First-principles data

Crystal	Space group	Theory	Remark	Enthalpy of mixing ΔH_mix from the P-6m2 end members Ba2Ga3Si and Ba2In3Si [meV per atom]
GaIn5Ba4Si2	#44	HSE	doubtful: the cell and its end members may not have kept one structure	-7.902